Calculated properties

At the r2SCAN level, a regular Si-O bond near the interface of SiO2 on Si0.5Ge0.5(001) strained to Si (0.8 Å into the amorphous SiO2 from interface 1, total charge 0, reaction: Si-O + HF → Si-F + H-O) (remark: one path at one site in one model; an end point may not be fully relaxed; only H's modes are counted, with one too many at the saddle; not checked against measurements) shows a ZPE correction to the forward barrier (H) of -0.062 eV, a zero-point vibrational energy (ZPVE) correction to the forward barrier height, deuterium case of -0.044 eV, a zero-point vibrational energy correction to the reverse activation barrier, ordinary hydrogen (¹H) of -0.082 eV, a zero-point shift of the backward barrier, ²H of -0.058 eV, a ΔZPE of reaction for H of 0.020 eV and a ΔZPE of reaction for D of 0.014 eV.
According to r2SCAN, an N dangling bond with three Ga back bonds close to the interface of HfO₂ on (0001) GaN (1.2 Å into the GaN from interface 2, the N face, (000-1), of GaN against HfO2, total charge +1, reaction: among the atoms of N-H + H on an anion, a step that breaks N-H and O-H and forms N-H and O-H) (remark: one path at one site in one model; a more direct path may be much lower; only H's modes are counted, with one too many at the saddle; not checked against measurements) has a ZPE correction to the forward barrier (H) of -0.124 eV, a zero-point vibrational energy (ZPVE) correction to the forward barrier height, deuterium case of -0.088 eV, a zero-point vibrational energy correction to the reverse activation barrier, ordinary hydrogen (¹H) of -0.123 eV, a zero-point shift of the backward barrier, ²H of -0.087 eV, a ΔZPE of reaction for H of 0.000 eV and a ΔZPE of reaction for D of 0.000 eV.